Calculated properties

[ωB97M-V/SMD//B3LYP-D4] hydrolysis of the Ge–O bond of Ge(OH)₃-OSiH₃ (a cluster model of SiGe oxide) in aqueous solution, cluster-continuum, 1 added explicit waters, pure H2O, addition–elimination via an adduct (remark: this method missed its lab check; the change with temperature is unreliable): Gibbs energy barrier at 80 °C (largest rise from the reactants or any minimum reached first) = 89.2 kJ/mol, log10 of the Eyring rate per bond in s⁻¹ (80 °C, in pure water) = -0.3, Gibbs energy barrier at 160 °C (largest rise from the reactants or any minimum reached first) = 103.9 kJ/mol, log10 of the Eyring rate per bond in s⁻¹ (160 °C, in pure water) = 0.4
[ωB97M-V/SMD//B3LYP-D4] the aqueous cleavage of the Hf-O bond of Hf(OH)3-OHf(OH)3 (a cluster model of HfO2) by acid hydrolysis with H3O⁺, 6 further explicit waters, etchant at 1 mol/L, hydrolysis (remark: this method missed its lab check; the change with temperature is unreliable; the metal has fewer neighbors than in many solids, so may react far more easily than its film; the metal may hold too few waters; ωB97M-V's barriers on metals are below measured ones; forms with a further bridge, which can be much lower, were left out): Gibbs energy barrier at 80 °C (largest rise from the reactants or any minimum reached first) = 62.8 kJ/mol, log10 of the Eyring rate per bond in s⁻¹ (80 °C, 1 mol/L of etchant) = 3.6, Gibbs energy barrier at 160 °C (largest rise from the reactants or any minimum reached first) = 63.6 kJ/mol, log10 of the Eyring rate per bond in s⁻¹ (160 °C, 1 mol/L of etchant) = 5.3
[ωB97M-V/SMD//B3LYP-D4] Si–H bond breaking in the silicon cluster model SiH₂(SiH₃)–H by the OH⁻ anion and N(CH₃)₄⁺ cation in aqueous solution, 3 more waters included explicitly, 1 mol dm⁻³ etchant with its components already associated, proceeds associatively (remark: this method missed its lab check; the change with temperature is unreliable): Gibbs energy barrier at 80 °C (largest rise from the reactants or any minimum reached first) = 73.4 kJ/mol, log10 of the Eyring rate per bond in s⁻¹ (80 °C, 1 mol/L of preassociated etchant) = 2.0
[ωB97M-V/SMD//B3LYP-D4] aqueous scission of the Si-Si bond in SiH-Si by OH⁻ together with N(CH₃)₄⁺ at the corner of a 10-atom silicon cage terminated with H, a cluster model of Si (111), 3 more waters included explicitly, 1 mol dm⁻³ etchant with its components already associated, proceeds associatively (remark: this method missed its lab check; the change with temperature is unreliable): Gibbs energy barrier at 80 °C (largest rise from the reactants or any minimum reached first) = 61.1 kJ/mol, log10 of the Eyring rate per bond in s⁻¹ (80 °C, 1 mol/L of preassociated etchant) = 3.8
[ωB97M-V/SMD//B3LYP-D4] HF₂⁻ attack on the Si-Si bond of SiF₃-SiH₂PH₂ in water (cluster model of P-doped silicon), associative pathway, 3 additional explicit waters, etchant concentration 1 mol/L (remark: this method missed its lab check; the change with temperature is unreliable): Gibbs energy barrier at 80 °C (largest rise from the reactants or any minimum reached first) = 56.4 kJ/mol, log10 of the Eyring rate per bond in s⁻¹ (80 °C, 1 mol/L of etchant) = 4.5
[ωB97M-V/SMD//B3LYP-D4] aqueous cleavage of the Si-Si bond of Si(OSiH3)(SiH3)(OH)-SiH3 (a cluster model of silicon with oxygen) by F⁻, associative pathway, 3 additional explicit waters, etchant concentration 1 mol/L (remark: this method missed its lab check; the change with temperature is unreliable): Gibbs energy barrier at 80 °C (largest rise from the reactants or any minimum reached first) = 50.7 kJ/mol, log10 of the Eyring rate per bond in s⁻¹ (80 °C, 1 mol/L of etchant) = 5.4
[ωB97M-V/SMD//B3LYP-D4] the aqueous cleavage of the Si-Si bond of Si(OH)F-Si on an edge of a ten-atom cage cut from silicon and capped with H, as on a (100) face (a cluster model of silicon) by HF with H3O⁺, 3 further explicit waters, etchant at 1 mol/L, its parts already together, associative path (remark: this method missed its lab check; the change with temperature is unreliable): Gibbs energy barrier at 80 °C (largest rise from the reactants or any minimum reached first) = 92.5 kJ/mol, log10 of the Eyring rate per bond in s⁻¹ (80 °C, 1 mol/L of preassociated etchant) = -0.8
[ωB97M-V/SMD//B3LYP-D4] wet-etch step in which H₃PO₄ in water breaks the Hf-O bond of the HfO₂ cluster model Hf(OH)₃-OHf(OH)₃, no further explicit waters, etchant at 1 mol/L, a path on which the metal first binds the new group (remark: this method missed its lab check; the change with temperature is unreliable; the metal has fewer neighbors than in many solids, so may react far more easily than its film; the metal may hold too few waters; ωB97M-V's barriers on metals are below measured ones; forms with a further bridge, which can be much lower, were left out): Gibbs energy barrier at 80 °C (largest rise from the reactants or any minimum reached first, even off the path) = 65.6 kJ/mol, log10 of the Eyring rate per bond in s⁻¹ (80 °C, 1 mol/L of etchant) = 3.2, Gibbs energy barrier at 160 °C (largest rise from the reactants or any minimum reached first, even off the path) = 67.1 kJ/mol, log10 of the Eyring rate per bond in s⁻¹ (160 °C, 1 mol/L of etchant) = 4.9